Relaxed structures from a DFT study of these cases:
- C on O's site with added H near the interface of amorphous HfO2 on amorphous InGaZnO4
- C on O's site near the interface of amorphous HfO2 on amorphous InGaZnO4

They can include metastable forms and reference structures, such as a clean host or a free molecule. Learned potentials proposed many of the starting structures, and made any amorphous part.

A periodic cell (CGa20HHf40In20O159Zn20, charge +4, net moment 1 μB), relaxed in r2SCAN:
261
Lattice="11 0 0 0 11 0 0 0 26.3517" pbc="T T T"
O 7.939 1.055 0.048
O 6.13 8.323 0.039
In 1.828 9.25 0.152
O 4.471 5.65 0.418
O 4.93 0.144 0.519
O 3.51 8.176 0.634
Ga 0.884 4.394 0.652
In 9.524 2.298 0.845
O 10.418 5.712 0.969
Zn 5.087 2.022 1.065
O 0.148 8.183 1.19
In 1.555 1.142 1.397
Zn 6.923 7.33 1.539
In 5.002 9.444 1.558
O 7.352 9.875 1.582
O 7.187 5.359 1.708
Zn 7.364 0.739 1.944
O 0.609 2.94 1.95
O 1.858 5.393 1.907
In 9.48 9.519 1.876
O 1.837 10.229 2.021
O 3.358 2.125 2.063
In 3.663 6.567 2.167
Ga 8.973 5.497 2.289
O 8.702 7.493 2.349
Ga 0.622 6.776 2.389
O 9.412 0.66 2.55
O 6.486 2.316 2.472
O 9.143 3.612 2.685
Zn 2.91 3.832 2.803
O 5.351 7.776 2.789
Zn 6.189 4.165 2.951
O 1.983 7.72 3.163
O 4.49 4.855 3.447
O 10.443 5.925 3.619
Zn 3.298 1.122 3.702
Ga 1.438 9.437 3.67
O 5.803 10.771 3.705
In 0.094 3.854 3.813
O 10.464 9.303 3.843
Zn 8.106 2.471 3.964
C 4.573 10.618 3.997
O 1.361 0.626 4.154
O 2.01 3.97 4.533
O 7.679 5.927 4.51
In 9.179 7.53 4.54
In 10.272 0.435 4.572
In 5.801 7.137 4.753
H 4.406 9.969 4.876
O 3.7 6.812 4.976
O 7.364 8.57 5
O 6.719 3.268 5.074
Ga 7.043 10.294 5.105
O 8.214 0.716 5.232
O 10.194 2.621 5.202
O 2.099 9.395 5.437
O 3.674 1.699 5.514
In 3.624 4.794 5.564
Ga 7.261 4.803 5.924
Zn 5.389 2.141 6.084
In 1.981 0.556 6.239
Ga 3.024 7.976 6.182
O 5.646 5.605 6.328
O 6.031 0.059 6.432
O 9.938 7.502 6.477
O 10.942 10.706 6.479
O 4.788 8.462 6.751
Zn 0.399 8.766 6.852
Ga 10.615 3.054 6.972
Ga 7.731 1.03 7.162
O 0.083 4.766 7.406
O 8.351 4.879 7.401
O 1.83 7.424 7.438
O 3.283 4.5 7.593
Ga 9.766 6.09 7.611
Ga 4.888 10.108 7.565
O 0.95 1.896 7.658
O 6.423 2.272 7.733
O 9.167 2.177 7.785
Zn 5.571 6.933 7.762
O 3.148 10.668 7.77
O 8.446 10.565 8.025
Zn 1.735 5.598 8.138
In 10.376 0.371 8.456
O 7.223 7.247 8.694
O 0.583 9.533 8.837
In 7.782 3.495 8.964
O 5.765 10.428 9.131
Zn 1.992 2.268 9.205
Ga 4.187 4.525 9.296
O 4.529 6.43 9.303
O 10.272 6.672 9.335
In 7.613 9.158 9.281
Ga 2.352 9.973 9.329
Zn 5.489 1.445 9.458
O 3.918 2.657 9.564
O 6.089 4.461 10.035
O 3.664 8.895 10.002
O 2.397 5.405 10.117
Ga 10.902 8.327 10.093
O 2.14 0.464 10.32
O 7.161 1.945 10.288
O 10.09 0.937 10.403
O 9.018 3.974 10.597
In 6.35 6.572 10.58
Ga 3.163 7.138 10.559
O 9.286 9.04 10.61
Ga 9.63 5.698 10.797
O 1.349 2.77 10.971
Ga 4.986 9.853 10.987
O 1.421 7.943 11.07
O 6.497 8.737 11.099
O 5.053 0.683 11.332
In 8.33 0.662 11.387
Zn 0.628 0.597 11.583
In 3.36 1.861 11.609
O 8.195 6.454 11.637
Zn 6.762 3.345 11.738
Ga 1.704 4.429 11.663
O 0.001 5.228 11.912
O 4.553 6.819 11.938
O 3.518 3.955 12.111
In 9.87 3.237 12.461
In 8.621 8.462 12.585
O 0.223 9.926 12.551
O 4.376 9.603 12.77
O 7.93 2.18 12.884
Ga 4.464 5.254 12.904
Ga 1.047 8.327 12.971
O 8.022 10.496 13.017
O 6.196 4.568 13.143
O 10.766 1.544 13.188
O 2.629 0.992 13.331
O 2.02 6.687 13.429
O 10.394 7.478 13.373
Zn 5.548 8.275 13.39
O 1.177 3.909 13.581
Zn 7.769 5.811 13.738
O 7.22 7.646 13.855
O 9.383 4.605 13.989
Zn 10.286 10.71 13.98
Hf 0.222 5.719 14.132
Zn 3.267 10.317 14.17
Hf 1.418 2.116 14.469
Hf 7.411 0.966 14.614
O 4.253 5.501 14.73
O 1.88 8.871 14.691
O 5.645 2.252 15.031
Hf 2.997 7.12 15.246
O 4.725 8.23 15.19
Hf 5.684 4.226 15.38
O 8.956 10.871 15.382
O 0.664 0.305 15.509
O 8.416 2.357 15.711
O 7.341 5.228 15.698
O 6.08 10.834 15.705
O 2.867 2.601 15.836
O 1.641 5.661 15.804
O 0.077 2.782 15.919
O 10.189 6.02 15.906
O 3.36 10.708 16.073
Hf 9.192 4.259 16.184
Hf 4.52 1.262 16.498
Hf 9.986 1.15 16.563
Hf 5.837 9.037 16.71
Hf 1.311 9.736 16.709
O 7.52 8.076 16.904
O 2.408 7.866 17.099
O 10.81 8.267 17.116
O 5.376 4.251 17.305
Hf 0.598 6.411 17.42
Hf 1.765 3.341 17.473
O 10.89 4.34 17.626
O 5.061 7.392 17.799
O 10.484 10.608 17.829
O 5.851 1.454 18.012
O 8.309 4.614 17.958
Hf 6.771 6.1 18.084
Hf 9.049 8.764 18.119
O 3.469 2.262 18.247
O 9.338 2.001 18.287
O 2.247 10.253 18.353
O 2.128 5.136 18.519
O 5.129 9.891 18.497
O 7.983 10.419 18.566
O 1.026 1.985 18.684
Hf 3.558 8.491 18.958
Hf 5.221 3.207 19.105
O 8.129 7.175 19.15
Hf 9.824 3.811 19.278
O 10.607 6.111 19.301
Hf 9.664 0.45 19.622
O 5.844 5.295 19.644
Hf 6.317 0.245 19.711
Hf 2.556 0.841 19.663
O 1.686 7.755 19.654
O 9.989 8.875 19.99
O 6.834 2.478 20.136
O 4.557 1.256 20.349
Hf 1.417 5.75 20.335
O 8.649 4.797 20.549
O 0.483 0.167 20.627
O 4.295 7.596 20.613
O 2.981 9.899 20.604
O 4.161 3.823 20.741
O 0.447 4.024 20.684
O 9.634 2.248 20.762
O 8.121 0.174 20.926
Hf 9.284 6.726 20.861
Hf 0.839 9.1 20.995
O 2.269 1.967 21.392
O 5.993 9.917 21.434
Hf 4.726 5.701 21.518
Hf 7.575 3.487 21.685
O 0.199 7.011 21.731
Hf 0.367 2.265 21.801
O 7.89 7.83 21.812
O 2.589 5.917 21.952
Hf 4.144 2.336 22.25
O 6.561 5.174 22.235
Hf 4.196 9.194 22.198
Hf 7.894 9.765 22.349
O 2.09 8.665 22.61
O 10.078 9.515 22.628
O 4.03 0.209 22.793
O 6.178 2.388 22.874
O 9.012 5.709 22.852
O 5.116 7.355 23.053
O 4.2 4.277 23.163
O 8.707 2.926 23.29
O 0.429 3.459 23.444
Hf 1.548 6.916 23.392
O 0.469 0.874 23.47
Hf 7.282 6.702 23.503
O 8.515 0.102 24.042
O 7.288 8.75 24.093
O 3.261 2.164 24.248
Hf 9.68 4.473 24.316
Hf 10.411 10.403 24.334
O 4.011 9.232 24.495
O 6.117 0.31 24.647
Hf 7.295 2.019 24.581
O 0.135 6.035 24.652
O 2.974 6.284 24.69
Hf 4.098 0.231 24.78
O 5.939 5.785 24.829
Hf 1.219 2.168 24.876
O 0.588 8.636 24.898
Hf 4.019 4.301 25.119
Hf 4.615 7.348 25.213
O 8.529 6.375 25.258
O 8.253 3.612 25.664
Hf 7.309 10.011 25.707
O 2.296 0.286 25.83
O 5.565 3.021 25.772
O 10.765 3.453 25.844
Hf 10.167 7.299 25.874
O 2.292 3.645 26.032
O 9.288 9.315 25.993
O 10.948 0.943 26.195
Zn 6.774 4.767 26.255

A periodic cell (CGa20HHf40In20O159Zn20, net moment 1 μB), relaxed in r2SCAN:
261
Lattice="11 0 0 0 11 0 0 0 26.3517" pbc="T T T"
O 7.887 1.034 0.021
O 6.037 8.377 0.102
In 1.745 9.239 0.198
O 5.205 0.06 0.391
O 4.435 5.615 0.386
O 3.428 8.154 0.624
Ga 0.817 4.418 0.663
In 9.424 2.288 0.868
O 10.315 5.628 0.871
Zn 5.123 1.967 1.032
O 0.177 8.008 1.146
In 1.575 1.153 1.518
O 7.581 9.798 1.541
Zn 6.986 7.508 1.612
O 7.186 5.44 1.692
In 4.775 9.45 1.697
O 1.841 5.455 1.884
In 9.675 9.604 1.86
O 0.99 10.25 1.923
Zn 7.227 0.605 2.032
O 0.659 2.97 1.964
O 3.411 2.08 2.064
O 6.635 2.443 2.213
In 3.715 6.481 2.192
Ga 8.974 5.566 2.267
O 8.783 7.521 2.341
Ga 0.715 6.835 2.489
O 9.321 0.85 2.629
O 9.173 3.696 2.678
Zn 2.837 3.763 2.81
O 5.399 7.585 2.778
Zn 6.208 4.197 2.91
O 2.057 7.907 3.125
O 4.456 4.74 3.398
O 6.028 0.067 3.612
O 10.484 6.005 3.623
C 4.654 10.519 3.561
Ga 1.381 9.544 3.732
Zn 3.571 1.119 3.816
Zn 8.104 2.398 3.805
In 0.028 3.913 3.817
O 10.405 9.351 3.924
O 1.441 0.558 4.114
H 4.538 9.764 4.35
O 1.927 4.074 4.494
O 7.714 5.959 4.508
In 10.274 0.488 4.627
In 9.138 7.602 4.55
In 5.771 7.135 4.776
O 6.781 3.259 4.955
O 3.657 6.67 4.988
O 7.308 8.612 5.02
Ga 6.968 10.361 4.997
O 10.277 2.62 5.234
O 8.247 0.699 5.293
O 3.654 2.117 5.521
O 2.056 9.355 5.497
In 3.648 4.587 5.561
Ga 7.303 4.775 5.865
Zn 5.479 2.098 6.005
Ga 3.002 7.896 6.143
In 2.053 0.652 6.218
O 5.674 5.537 6.31
O 5.981 0.085 6.386
O 9.958 7.551 6.484
O 0.012 10.787 6.51
O 4.771 8.411 6.705
Zn 0.436 8.815 6.842
Ga 10.664 3.082 6.992
Ga 7.787 1.024 7.146
O 0.104 4.801 7.421
O 8.378 4.89 7.367
O 1.853 7.442 7.491
Ga 4.903 10.071 7.499
O 3.281 4.488 7.623
Ga 9.78 6.12 7.592
O 1.014 1.946 7.682
O 6.492 2.283 7.68
Zn 5.588 6.892 7.723
O 3.185 10.714 7.74
O 9.228 2.194 7.81
Zn 1.767 5.612 8.129
O 8.494 10.6 8.081
In 10.422 0.418 8.493
O 7.225 7.253 8.686
In 7.798 3.507 8.929
O 0.611 9.561 8.858
O 5.772 10.387 9.069
Zn 2.056 2.295 9.222
Ga 4.213 4.52 9.283
O 4.535 6.431 9.271
O 10.28 6.686 9.337
In 7.596 9.175 9.266
Ga 2.401 9.988 9.292
Zn 5.519 1.378 9.426
O 3.966 2.657 9.589
O 6.108 4.473 10.038
O 3.677 8.892 10.007
Ga 10.919 8.337 10.086
O 2.429 5.38 10.154
O 2.187 0.459 10.323
O 7.187 1.967 10.259
O 10.092 0.952 10.463
Ga 3.176 7.131 10.548
O 9.057 3.972 10.568
In 6.35 6.588 10.561
O 9.296 9.036 10.62
Ga 9.66 5.693 10.784
O 1.354 2.737 10.999
O 1.421 7.911 11.08
O 6.522 8.755 11.111
Ga 4.955 9.831 11.106
In 8.273 0.617 11.347
O 5.123 0.657 11.331
Zn 0.665 0.614 11.582
In 3.439 1.808 11.606
O 8.203 6.418 11.629
Zn 6.743 3.309 11.704
Ga 1.732 4.395 11.674
O 0.021 5.206 11.918
O 4.566 6.74 11.897
O 3.524 3.886 12.172
In 9.865 3.196 12.409
In 8.581 8.428 12.556
O 0.313 9.955 12.583
O 4.243 9.403 12.779
O 7.922 2.145 12.882
Ga 4.483 5.214 12.888
Ga 1.071 8.323 12.966
O 8.114 10.491 13.049
O 10.781 1.555 13.232
O 6.204 4.51 13.155
O 2.672 0.997 13.354
O 10.404 7.479 13.358
O 2.024 6.686 13.451
Zn 5.519 8.214 13.466
O 1.209 3.916 13.607
Zn 7.78 5.769 13.69
O 7.221 7.598 13.85
Zn 10.244 10.708 13.936
O 9.402 4.573 13.975
Hf 0.229 5.713 14.115
Zn 3.298 10.294 14.158
Hf 1.438 2.113 14.457
Hf 7.436 0.963 14.622
O 4.267 5.503 14.72
O 1.859 8.844 14.749
O 5.666 2.247 15.056
Hf 2.995 7.114 15.266
O 4.712 8.202 15.309
Hf 5.686 4.225 15.38
O 8.978 10.876 15.41
O 0.683 0.308 15.536
O 8.447 2.353 15.716
O 7.353 5.201 15.671
O 6.099 10.826 15.716
O 2.889 2.608 15.846
O 1.65 5.64 15.832
O 0.115 2.79 15.937
O 10.199 6.017 15.897
O 3.375 10.705 16.069
Hf 9.194 4.265 16.174
Hf 4.521 1.26 16.504
Hf 10.019 1.153 16.575
Hf 1.31 9.723 16.7
Hf 5.827 9.043 16.754
O 7.513 8.07 16.915
O 2.401 7.841 17.138
O 10.799 8.262 17.126
O 5.387 4.266 17.319
Hf 0.593 6.409 17.429
Hf 1.759 3.349 17.463
O 10.878 4.342 17.641
O 10.461 10.6 17.844
O 8.304 4.618 17.948
O 5.081 7.398 17.894
O 5.84 1.455 18.026
Hf 6.738 6.105 18.121
Hf 9.036 8.761 18.129
O 9.329 1.992 18.298
O 3.461 2.273 18.257
O 2.244 10.255 18.346
O 2.109 5.14 18.544
O 5.1 9.907 18.528
O 1.02 1.97 18.648
O 7.954 10.408 18.579
Hf 3.539 8.49 18.988
Hf 5.207 3.209 19.123
O 8.106 7.183 19.174
Hf 9.801 3.808 19.283
O 10.583 6.123 19.308
Hf 9.636 0.441 19.636
Hf 6.294 0.243 19.739
Hf 2.542 0.84 19.66
O 5.827 5.288 19.674
O 1.66 7.766 19.682
O 9.971 8.886 19.989
O 6.828 2.488 20.14
O 4.541 1.26 20.36
Hf 1.383 5.761 20.355
O 8.617 4.8 20.532
O 0.468 0.173 20.617
O 4.258 7.593 20.643
O 2.961 9.914 20.613
O 0.42 4.025 20.69
O 9.626 2.239 20.772
O 4.144 3.821 20.756
O 8.096 0.171 20.94
Hf 9.257 6.724 20.885
Hf 0.797 9.114 21.027
O 2.246 1.982 21.372
O 5.969 9.92 21.449
Hf 4.681 5.704 21.554
Hf 7.543 3.514 21.705
O 0.166 7.017 21.744
Hf 0.35 2.256 21.825
O 7.892 7.854 21.838
O 2.55 5.92 21.969
O 6.523 5.188 22.248
Hf 4.169 9.206 22.228
Hf 4.111 2.328 22.279
Hf 7.869 9.792 22.41
O 2.07 8.673 22.61
O 10.074 9.532 22.614
O 3.996 0.218 22.809
O 6.141 2.408 22.842
O 8.974 5.68 22.834
O 5.094 7.362 23.061
O 4.153 4.275 23.176
O 8.662 2.936 23.3
Hf 1.52 6.936 23.432
O 0.522 0.85 23.452
O 0.382 3.437 23.464
Hf 7.258 6.718 23.518
O 8.536 0.119 24.018
O 7.263 8.744 24.13
O 3.225 2.134 24.272
Hf 9.626 4.474 24.362
Hf 10.392 10.416 24.367
O 6.137 0.278 24.488
O 4.001 9.24 24.478
Hf 7.25 2.012 24.583
O 0.098 6.018 24.629
O 2.955 6.31 24.684
Hf 4.128 0.224 24.819
O 5.921 5.808 24.838
Hf 1.167 2.151 24.906
O 0.588 8.609 24.88
Hf 3.98 4.295 25.14
O 8.498 6.339 25.222
Hf 4.604 7.367 25.252
O 5.522 2.987 25.701
O 8.194 3.612 25.671
Hf 7.243 10.032 25.781
O 10.707 3.395 25.864
Hf 10.134 7.283 25.873
O 9.305 9.293 25.944
O 2.402 0.264 26.023
O 2.221 3.689 26.001
O 10.917 0.89 26.078
Zn 6.755 4.812 26.285

A periodic cell (CGa20HHf40In20O159Zn20, charge +2, net moment 1 μB), relaxed in r2SCAN:
261
Lattice="11 0 0 0 11 0 0 0 26.3517" pbc="T T T"
O 7.858 1.039 0.037
O 6.016 8.325 0.108
In 1.835 9.252 0.13
O 5.127 10.991 0.362
Ga 0.779 4.318 0.674
O 4.329 5.281 0.664
O 3.439 8.06 0.709
In 9.49 2.151 0.897
O 10.387 5.698 0.949
Zn 5.26 1.846 1.023
O 0.146 8.188 1.17
Zn 6.932 7.329 1.525
O 7.384 9.853 1.615
In 1.74 1.078 1.71
Zn 3.451 3.953 1.725
O 7.18 5.341 1.73
In 4.845 9.41 1.731
O 0.594 2.789 1.902
In 9.468 9.513 1.85
O 1.763 5.266 1.982
O 3.53 2.101 2.13
O 1.906 10.109 2.065
Zn 7.329 0.684 2.15
O 6.692 2.471 2.182
Ga 8.943 5.481 2.325
Ga 0.549 6.721 2.313
O 8.733 7.48 2.318
In 3.599 6.53 2.446
O 9.43 0.632 2.554
O 9.243 3.621 2.664
O 5.411 7.531 2.768
Zn 6.194 4.121 3.015
O 1.878 7.574 3.231
O 4.403 4.631 3.477
C 4.817 10.535 3.541
O 10.427 5.925 3.619
Ga 1.441 9.304 3.644
O 5.948 0.308 3.725
In 0.236 3.891 3.723
O 10.51 9.323 3.832
Zn 3.003 2.346 4.001
O 1.387 0.901 4.091
Zn 8.349 2.583 4.095
H 4.046 10.724 4.285
O 7.733 6.01 4.544
In 9.21 7.582 4.531
In 10.355 0.459 4.566
O 1.981 3.854 4.751
In 5.874 7.272 4.776
O 3.736 6.809 4.877
O 7.423 8.72 4.879
O 6.793 3.331 4.98
Ga 7.013 10.444 4.963
O 10.209 2.72 5.151
O 8.323 0.754 5.256
O 2.246 9.482 5.291
In 3.674 4.794 5.549
O 3.73 1.843 5.677
Ga 7.289 4.851 5.913
Zn 5.537 2.086 5.99
Ga 3.076 8.023 6.071
In 2.098 0.56 6.16
O 5.674 5.654 6.288
O 6.109 0.072 6.431
O 9.949 7.535 6.484
O 0.069 10.701 6.452
O 4.852 8.45 6.655
Ga 10.703 3.095 6.921
Zn 0.407 8.778 6.9
Ga 7.828 1.015 7.165
O 1.875 7.471 7.321
O 0.117 4.807 7.423
O 8.373 4.906 7.395
Ga 4.954 10.097 7.505
O 1.022 1.914 7.606
O 3.328 4.583 7.583
Ga 9.785 6.113 7.612
O 6.544 2.3 7.668
O 3.188 10.588 7.704
O 9.276 2.196 7.766
Zn 5.592 6.943 7.756
Zn 1.78 5.656 8.106
O 8.556 10.582 8.061
In 10.479 0.422 8.452
O 7.242 7.281 8.687
O 0.623 9.533 8.849
In 7.837 3.49 8.943
O 5.804 10.415 9.073
Zn 2.055 2.298 9.161
Ga 4.231 4.543 9.273
O 4.555 6.45 9.287
O 10.295 6.707 9.336
In 7.617 9.199 9.28
Ga 2.417 9.971 9.299
Zn 5.53 1.409 9.437
O 3.965 2.683 9.53
O 6.13 4.474 10.025
O 3.698 8.896 10.023
O 2.419 5.421 10.109
Ga 10.92 8.36 10.127
O 2.166 0.477 10.259
O 7.218 1.948 10.258
O 10.132 0.932 10.416
O 9.085 3.978 10.565
In 6.364 6.6 10.574
Ga 3.191 7.144 10.58
O 9.297 9.053 10.635
Ga 9.666 5.707 10.785
O 1.374 2.763 10.94
O 1.434 7.932 11.089
O 6.528 8.773 11.105
Ga 4.968 9.852 11.127
O 5.08 0.688 11.302
In 8.351 0.647 11.367
Zn 0.681 0.612 11.578
In 3.404 1.843 11.575
Ga 1.722 4.418 11.638
O 8.211 6.433 11.625
Zn 6.746 3.309 11.707
O 0.029 5.232 11.913
O 4.573 6.751 11.906
O 3.516 3.925 12.121
In 9.871 3.229 12.44
In 8.583 8.44 12.576
O 0.299 9.95 12.57
O 4.26 9.429 12.796
O 7.932 2.163 12.879
Ga 4.477 5.222 12.896
Ga 1.069 8.327 12.986
O 8.089 10.501 13.033
O 6.197 4.513 13.15
O 10.774 1.551 13.194
O 2.635 0.998 13.311
O 10.402 7.482 13.366
O 2.026 6.685 13.456
Zn 5.517 8.231 13.497
O 1.188 3.905 13.583
Zn 7.77 5.774 13.708
O 7.217 7.601 13.852
O 9.396 4.593 13.98
Zn 10.266 10.712 13.951
Hf 0.231 5.714 14.127
Zn 3.282 10.313 14.157
Hf 1.428 2.111 14.456
Hf 7.424 0.96 14.622
O 4.259 5.498 14.724
O 1.853 8.843 14.754
O 5.654 2.243 15.056
Hf 2.99 7.111 15.279
O 4.706 8.198 15.328
Hf 5.678 4.22 15.387
O 8.969 10.876 15.398
O 0.666 0.303 15.527
O 8.433 2.353 15.712
O 7.344 5.196 15.676
O 6.092 10.821 15.726
O 2.877 2.606 15.836
O 1.643 5.634 15.838
O 0.098 2.788 15.927
O 10.193 6.011 15.906
O 3.352 10.712 16.064
Hf 9.181 4.263 16.188
Hf 4.511 1.253 16.505
Hf 10.001 1.153 16.577
Hf 1.29 9.717 16.706
Hf 5.823 9.039 16.773
O 7.497 8.04 16.938
O 2.384 7.836 17.148
O 10.786 8.253 17.144
O 5.378 4.275 17.327
Hf 0.579 6.399 17.44
Hf 1.746 3.342 17.46
O 10.865 4.33 17.65
O 10.442 10.593 17.847
O 5.063 7.395 17.913
O 5.828 1.453 18.034
O 8.293 4.623 17.964
Hf 6.727 6.106 18.132
Hf 9.022 8.746 18.145
O 9.307 1.993 18.293
O 3.446 2.265 18.252
O 2.233 10.242 18.35
O 5.076 9.905 18.536
O 1.005 1.953 18.636
O 2.091 5.129 18.556
O 7.931 10.391 18.581
Hf 3.516 8.481 18.991
Hf 5.192 3.206 19.114
O 8.082 7.179 19.206
Hf 9.788 3.806 19.297
O 10.567 6.106 19.33
Hf 9.617 0.442 19.634
Hf 6.276 0.234 19.738
Hf 2.51 0.833 19.653
O 5.826 5.279 19.701
O 1.642 7.753 19.706
O 9.948 8.846 20.016
O 6.806 2.496 20.151
O 4.516 1.259 20.365
Hf 1.361 5.742 20.366
O 0.444 0.15 20.623
O 8.613 4.803 20.566
O 2.931 9.903 20.627
O 4.107 3.826 20.737
O 0.403 4.011 20.724
O 4.243 7.594 20.663
O 9.632 2.221 20.753
O 8.072 0.157 20.94
Hf 9.228 6.732 20.909
Hf 0.771 9.098 21.046
O 2.215 1.964 21.38
Hf 4.663 5.698 21.536
O 5.935 9.914 21.451
Hf 7.498 3.539 21.705
O 0.143 6.99 21.781
Hf 0.323 2.24 21.853
O 7.844 7.824 21.895
O 2.532 5.907 21.992
Hf 4.086 2.323 22.243
Hf 4.131 9.209 22.217
O 6.479 5.209 22.304
Hf 7.835 9.778 22.411
O 2.046 8.643 22.634
O 10.022 9.511 22.637
O 3.964 0.21 22.815
O 6.122 2.416 22.853
O 8.916 5.678 22.892
O 4.139 4.276 23.143
O 5.027 7.384 23.122
O 8.692 2.89 23.22
Hf 1.504 6.901 23.436
O 0.502 0.818 23.483
O 0.383 3.407 23.51
Hf 7.204 6.719 23.587
O 8.486 0.132 24.02
O 7.177 8.771 24.142
O 3.208 2.171 24.257
Hf 9.633 4.426 24.308
Hf 10.337 10.406 24.394
O 6.092 0.291 24.496
Hf 7.285 1.982 24.531
O 0.06 6.017 24.648
O 3.876 9.266 24.567
Hf 4.092 0.278 24.812
O 2.929 6.265 24.779
O 0.556 8.625 24.908
Hf 1.147 2.061 24.973
O 5.797 5.795 24.967
Hf 3.974 4.247 25.084
Hf 4.532 7.42 25.242
O 8.444 6.428 25.288
O 8.151 3.636 25.55
O 5.498 2.944 25.7
Hf 7.153 10.047 25.797
O 10.659 3.354 25.889
Hf 10.106 7.306 25.877
O 2.34 0.37 26.009
O 9.199 9.285 25.976
O 10.847 0.778 26.073
O 2.235 3.616 26.073
Zn 6.688 4.668 26.331
